Calculated properties

Compound & Symmetry & Theory & Remark & Heat of formation [eV atom⁻¹] \\
\hline
TiAu₂Cd & Fm3̄m & PET-OMat-S (machine-learned potential) & - & -0.3 \\
Ni₃In₂Sn & R32 & r²SCAN+rVV10 & - & -0.1 \\
SrZnPt₂Sn & I4̄m2 & PBEsol & - & -0.7 \\
CsBC & P6̄m2 & HSE06 & doubtful: it includes the strain energy of another functional's geometry & 0.8 \\
SbTaO₄ & Cmc2₁ & r²SCAN+D3(BJ)-ATM & doubtful: it includes the strain energy of another functional's geometry & -2.4 \\
RuIr₂Si₂ & P3̄m1 & PBEsol & - & -0.6 \\
Cu₂InAlTe₄ & I4̄2m & r2SCAN & - & -0.4 \\
In2Al5As6P & R3m & PET-OMAD-S (machine-learned potential) & - & -0.4 \\
ScGa4AlAs6 & P3m1 & PBEsol & - & -0.4 \\
As₃P & P3̄m1 & HSE06+D3(BJ) & - & 0.1 \\
Lu₂YAlO₆ & R3̄ & OFR2 & - & -3.4 \\
BeHg₂Te₃ & Cmc2₁ & optPBE-vdW & - & -0.2 \\
CdSiPSb & I2₁2₁2₁ & MACE-MPA-0 (machine-learned potential) & - & 0.0 \\
magnesium telluromolybdate & P312 & mBEEF & - & -1.9 \\
Sr₂AuP & R3m & r²SCAN+D3(BJ) & doubtful: it includes the strain energy of another functional's geometry & -1.0 \\
Pd₅Cd & Cmmm & HSE06 & - & -0.3 \\
RbLi₂InCl₆ & R3̄ & PET-MAD-S 1.6 (machine-learned potential) & - & -1.9 \\
Zr4GeSi & I422 & PET-OMat-S (machine-learned potential) & - & -0.8 \\
BaAu2SnSe4 & I222 & LDA & doubtful: it includes the strain energy of another functional's geometry & -0.6 \\
MgZnSeTe & R3m & r2SCAN & - & -1.0 \\
VPtAl & F4̄3m & LDA & doubtful: it includes the strain energy of another functional's geometry & -0.5 \\
ScRhGa₅ & P4/mmm & HSE06 & - & -0.7 \\
PdCuGa2 & Fm-3m & SevenNet-0 (machine-learned potential) & - & -0.3 \\
ZrCo₃Si₂ & P6/mmm & PBEsol & - & -0.8 \\